| Formula | Symmetry | Theory | Ead (intact H2, r2SCAN) [eV] |
|---|---|---|---|
| (001) NiCu11Ge4 surface | #11 | r²SCAN | -0.36 |